Computed values

crystal  system  functional  remark  ZPE contribution to the reaction energy ΔE [eV]
otherwise clean pseudomorphic Si0.5Ge0.5(001)-2×1 on Si (−2.0% in-plane strain)  reaction AsH2* → AsH* + H* (decomposition of an adsorbed fragment; the group's H moves to a surface Si atom that is two bonds from its site, and its As atom bonds to a surface Ge atom that is two bonds from its site) at the two atoms of one dimer (Si-AsH2 and Si-H), A = 2.36 nm² per surface cell  r2SCAN+rVV10  a state with two lone dangling bonds may have a lower, spin-polarized form; one random arrangement of the alloy; the reference surface relaxed to a lower form  0.02